First-principles data

crystal; space group; case; method; result
V48N30F; R-3; no spin; r2SCAN meta-GGA; formation enthalpy -1.13 eV per atom
MoScO₄; P1̄, #2; -; r2SCAN meta-GGA; "density 4.95 g cm⁻³; E_coh 6.31 eV per atom"